r2SCAN+U+rVV10 gives Mn2RbCs2Br7 (I4/mmm, no. 139) a Rb quadrupolar coupling magnitude of 1.15 MHz, a max. NQR freq. (Rb) of 0.573 MHz, an EFG Vzz (Mn) of -1.08 ×10²¹ V/m², a (Vxx − Vyy)/Vzz at the Mn site of 0.00, a Mn quadrupolar coupling magnitude of 8.65 MHz and a max. NQR freq. (Mn) of 2.60 MHz.

r2SCAN+rVV10 predicts that AuMgBiTe3 (P21/m, no. 11) has a Mg quadrupolar coupling magnitude of 10.1 MHz and a max. NQR freq. (Mg) of 3.01 MHz.